Computed values

We ran r²SCAN shifted to the HSE06 gap with spin–orbit coupling on RhCsTe2 [#166] and found that its refractive index for 589 nm light polarised normal to the c axis is 4.11 and its RI at 589 nm (along c) is 3.51. We ran r2SCAN meta-GGA on Ti2Ni9Sb [P4/mmm] and found that its dNN(Ni–Ni) is 2.51 Å, its NN Ti–Ni separation is 2.52 Å and its NN Ni–Sb separation is 2.56 Å. When MnBiNaCl6 [#163] is calculated with r²SCAN+U+rVV10, the Bader partial charge averaged over Na sites is 0.89 e, the Bader partial charge averaged over Bi sites is 1.77 e, the Bader partial charge averaged over Mn sites is 1.46 e and the Bader partial charge averaged over Cl sites is -0.69 e. We ran HSE06 hybrid DFT on AlBeAcO4 [#82] and found that its calculated band-gap energy is 5.7 eV. When Mg3Rh2Ga4 [C2/m] is calculated with r2SCAN meta-GGA, the heat of formation is -0.5 eV/atom. When Y6Ge2SiTe3 [#12] is calculated with r²SCAN+rVV10, the shear modulus is 43.3 GPa, the E is 107 GPa, the negative ratio of transverse to axial strain is 0.23, the density is 5.51 g/cc, the bulk modulus of elasticity is 66.0 GPa and the AU is 0.71. We ran r²SCAN+rVV10 on TaCuFr2S4 [#70] and found that its cell volume per atom is 31 Å³ per atom. We ran HSE06 hybrid DFT on ThAg3I8 [#166] and found that its calculated single-spin-channel band gap is 3.30 eV. We ran r²SCAN+rVV10 on C5H10Cl4N3O2P3 [#2] and found that its conduction-band effective mass is 4.90 m_e. When Ge5Te4Se [#12] is calculated with r²SCAN+rVV10, the elastic constant C46 is -21.0 GPa. When SnAg3 [#225] is calculated with r2SCAN meta-GGA, the DOS at EF is 0.22 per eV per atom. When Al2Pt2Ca [#129] is calculated with r2SCAN meta-GGA, the ħω_p is 4.08 eV, the square root of the mean-square Fermi velocity is 4.87 ×10⁵ m/s, the ρ·λ is 15.3 ×10⁻¹⁶ Ω m², the smallest principal plasma frequency is 3.33 eV, the highest plasma frequency ωp in any direction is 4.41 eV and the best-axis ρλ is 13.0 ×10⁻¹⁶ Ω m². When AuSnSbTe3 [P21/m] is calculated with r²SCAN+rVV10 shifted to the HSE06 gap, the long-wavelength index of refraction is 5.26, the high-frequency relative permittivity is 27.7, the RI at 589 nm is 4.71, the double refraction at long wavelengths is 1.301, the birefringence at 589 nm is 1.240 and the direct absorption edge (α = 1 μm⁻¹) is 0.89 eV. We ran r2SCAN meta-GGA on Nb6AlSb [Pm-3] and found that its dNN(Nb–Nb) is 2.55 Å, its NN Nb–Al separation is 2.91 Å and its NN Nb–Sb separation is 2.94 Å. When Ga4Ag2La3 [#12] is calculated with r2SCAN meta-GGA, the elastic constant C11 is 114 GPa, the elastic constant C12 is 46.3 GPa, the elastic constant C13 is 36.8 GPa, the elastic constant C22 is 134 GPa, the elastic constant C23 is 44.5 GPa and the elastic constant C33 is 110 GPa. We ran r²SCAN+rVV10 on MgSb3 [#63] and found that its heat of formation is -0.1 eV/atom.